Calculated properties

PBEsol on rescaled r2SCAN geometries predicts that the bound C–vacancy pair, with the vacancy on the N site, in Nb<sub>2</sub>N in P-31m, no. 162 (the lowest of the inequivalent N sites) (remark: not checked against measurements; the lowest interstitial has a host atom off its site, which may take a high barrier to reach; in the undisturbed crystal it would dissolve less, bind to vacancies more strongly and perhaps move faster) has a log10 of the vacancies per host atom needed to trap half of the C (100 °C) of -26.7, a log10 of the vacancies per host atom needed to trap half of the C (400 °C) of -14.6 and a log10 of the vacancies per host atom needed to trap half of the C (800 °C) of -9.1.